Simulation summary

PBEsol (partly with r2SCAN force constants) + T-matrix and Boltzmann transport predicts that interstitial B in wurtzite BeO (P63mc) (charge +3, no free-carrier scattering, 1e20 defects/cm³, averaged over directions) (remark: the same calculation in r2SCAN missed its lab check on dopants that give free carriers; the defect's scattering is probably a little low) has a κ<sub>lat</sub> at 300 K with boundary scattering (L = 20 nm) of 38.1 W m⁻¹ K⁻¹, a κ<sub>lat</sub> at 300 K with boundary scattering (L = 100 nm) of 73.5 W m⁻¹ K⁻¹ and a κ<sub>lat</sub> at 300 K with boundary scattering (L = 1000 nm) of 116 W m⁻¹ K⁻¹.

HSE06 hybrid DFT predicts that the S<sub>Ge</sub>–Sn<sub>Ge</sub> complex in diamond-cubic Ge (lowest-energy structure taken separately for each charge) has a (1+/0) donor level above the valence band of 0.51 eV, a dε(+1/0)/dP, referenced to the VBM of -19 meV/GPa and a pressure coefficient of the (+1/0) transition level relative to the conduction band, as depth below the CBM of 70 meV/GPa.

r2SCAN+rVV10//rev-vdW-DF2 gives solid Hf(hmds)2(NMe2)Cl (molecular solid in P21/c, primitive cell of 8 formula units, assumed to pack like the corresponding zirconium compound) (remark: the same calculation in rev-vdW-DF2 missed its lab check on differences between like compounds) a ΔE<sub>sub</sub> (static, no vibrations) of 131.8 kJ mol⁻¹ and a Δ<sub>sub</sub>H at 298 K (approximated by static Δ<sub>sub</sub>E − 2RT) of 126.9 kJ mol⁻¹.

ωB97X-D3(BJ) predicts that the transition state of the gas-phase reaction Mo(MeCp)(CO)(NO) + SiH3NHSiH3 → MoH(N(SiH3)2)(MeCp)(CO)(NO) (singlet path; second reactant: a molecular model of an imide bridge; surface modeled: silicon nitride) has a r(H–N) for the bond being broken of 1.51 Å, a H–N Mayer BO (bond being broken) of 0.19, a bond-forming Mo···H distance of 1.72 Å, a Mayer bond order of the forming Mo-H bond of 0.54, a bond-forming Mo···N distance of 2.18 Å and a Mayer bond order of the forming Mo-N bond of 0.51.

DD-RSH-CAM gives Sb on Te's site in zinc-blende CdTe (F-43m) a d<sub>NN</sub>(Sb–Cd) at q = +1 of 2.82 Å, a magnitude of the Sb displacement from its lattice site for defect charge +1 of 0.71 Å, a d<sub>NN</sub>(Sb–Cd) at q = 0 of 2.76 Å and a magnitude of the Sb displacement from its lattice site for defect charge 0 of 0.04 Å.

B3LYP-D4/C-PCM with no outer waters predicts that [SnCl<sub>2</sub>(H<sub>2</sub>O)] dissolved in water (singlet trigonal-pyramidal species) has a shortest Sn–Cl bond distance of 2.513 Å, a d<sub>max</sub>(Sn–Cl) of 2.518 Å and a Sn–O(water) bond distance of 2.378 Å.

LAK on r2SCAN geometries gives an O atom (bonded to 3 In and 1 Ga; 3.05 Å from the defect) at an O vacancy holding one H (charge -1; as H on metal; the missing O was bonded to 1 In and 2 Zn; nearest metals Zn at 1.8 Å, In at 1.9 Å, Zn at 1.9 Å, In at 3.1 Å and Ga at 3.5 Å) in amorphous In-Ga-Zn oxide (In:Ga:Zn = 3:1:2) (remark: such values missed their lab check; a learned potential made the glass; it may ionize in a larger cell; metals trap two of the electrons, and in HSE06 such forms are almost never as stable as charge +1) a ¹⁷O C_Q of 3.16 MHz.

r2SCAN meta-GGA predicts that a free-standing 0.68 nm thick (112) film of NbAs (I41md) (6 atomic layers, unlike faces with the top one Nb-terminated, with 3.2 H atoms/nm² adsorbed in an ordered layer on the top face) (remark: magnetic here, unlike the bulk, perhaps spuriously; functionals differ widely on its moments) has a maximum magnetic moment per atomic site of 0.80 μ_B, a min. on-site moment μ<sub>min</sub> (negative if antiparallel to μ<sub>max</sub>) of -0.04 μ_B and a net total of the atom-resolved magnetic moments (13-atom cell) of 2.41 μ_B.